Simulation summary

| compound | space group | method | remark | energy per atom referenced to the P4/mmm structure [meV atom⁻¹] |
|---|---|---|---|---|
| orthorhombic Nb₃In | Cmcm | DFT-HSE06 | doubtful: it includes the strain energy of another functional's geometry | 14.42 |
| orthorhombic Nb₃Ru | Immm | DFT-HSE06 | doubtful: it includes the strain energy of another functional's geometry | 17.14 |
| orthorhombic Ta₃Ru | Immm | OFR2 | doubtful: it includes the strain energy of another functional's geometry | 26.30 |
| SrCaTe2 | R3m | DFT-PBEsol | - | 50.57 |
| ScHfN2 | P63/mmc | DFT (LDA) | doubtful: it includes the strain energy of another functional's geometry | 85.72 |
| cubic ordered Ta₀.₅Nb₀.₅Mo | F4̄3m | DFT-HSE06 | doubtful: it includes the strain energy of another functional's geometry | 82.16 |
| orthorhombic TaRh | Cmcm | DFT (LDA) | doubtful: it includes the strain energy of another functional's geometry | 44.99 |
| MgZnO2 | P3m1 | DFT-HSE06 | doubtful: it includes the strain energy of another functional's geometry | -18.32 |
| orthorhombic Pt₂CuAl | Cmmm | RPA@r²SCAN | - | 35.52 |
| orthorhombic TiGa | Amm2 | PET-MAD-S 1.6 (machine-learned potential) | - | 73.86 |
| tetragonal NiAu₃ | I4/mmm | EAM (force field) | - | -0.84 |
| RhPt | R-3m | HISS | doubtful: it includes the strain energy of another functional's geometry | -0.38 |
| CsCl-type TiAl | - | DFT (LDA) | doubtful: it includes the strain energy of another functional's geometry | 140.5 |